DFT results

tetragonal VAu (#123), uniaxially strained by +1.5% along [001] | DFT (r2SCAN) | calculated VBM–CBM gap: 0.00 eV
Mn5Co (P-62m) | MS-B86bl | V/N: 10.2 Å3/atom
trigonal CsGaCdCl6 (#149) | PET-OMAD-S (machine-learned potential) | V/N: 31.2 Å3/atom
monoclinic Mg2ZnHgSe4 (#8) | DFT-PBEsol | calculated VBM–CBM gap: 0.98 eV